Calculated properties

the gas-phase reaction SiI3N(CH3)2 → SiI2N(CH3)2 + I was studied in r2SCAN-D4//PBE0-D3(BJ), where its heat of reaction, ΔH, at 298 K equals 265.3 kJ/mol.

A Zr atom (bonded to 1 H at 1.89 Å and 6 O at 2.08 to 2.33 Å; bonded to the added H; 1.6 Å into the amorphous ZrO2 from the interface) at interstitial H (charge -1; 0.3 Å into the amorphous ZrO2 from the interface) in a stack of a-ZrO2-coated a-Al2O3 was studied in HSE06 ΔSCF (remark: atoms' shifts narrowly missed their lab check; one small model of the interface), where its Zr 3d core-level shift relative to the same atom in the defect-free structure equals -0.69 eV.

Within r2SCAN on r2SCAN+rVV10 geometries, a surface Ru atom (bonded to 9 Ru, and to Cl and W of the adsorbate; 0.1 Å above the adsorbate-free surface's top heavy atom; one of 2 alike) beside the adsorbed product of the step WCl5 → WCl4* + Cl* on bare Ru(0001) (coverage 0.99 per nm²) (remark: the product may have lower forms) is found to have a Q_Bader of Ru (ground state) of 0.02 e, a net Bader charge of the core-ionized ruthenium atom, core-hole charge included of -0.26 e and a max–min spread in initial-state Ru 3d5/2 chemical shifts among like atoms of 0.12 eV.

Within LDA, a periodic (001) heterostructure of rutile-structured TiO2 and ZrO2 (1 and 1 cation planes in turn, stress-free, space group Cmc21, the ideal rutile cell's axes a ≤ b) (remark: the same calculation in PBEsol on the r2SCAN+rVV10 structure missed its lab check) is found to have an aa component of the electronic dielectric tensor of 5.82, a bb component of the electronic dielectric tensor of 5.82 and an ε∞ along c of 6.21.